| Crystal | Space group | Case | expt. | Method | Remark | Result |
|---|---|---|---|---|---|---|
| wurtzite AlN | P63mc | - | a = 3.112, c = 4.98 Å | PBEsol | - | lattice constant a 3.113 Å; lattice constant c 4.982 Å |
| BiK2Sn | Pbcm | cell edges c, a, b in order of increasing length | - | r2SCAN | without dispersion, so weakly bound layers or chains may lie too far apart | lattice constant a 6.828 Å; lattice constant b 13.455 Å; lattice constant c 6.531 Å |